Simulation summary

PBEsol gives an iron-on-nickel substitution in NiCoSi (space group F4̄3m) (1 out of 8) a lattice constant a of 5.299 Å, a mean distance from the doped site to its 8 nearest neighbours of 2.282 Å and a change in volume per atom of 0.011 %.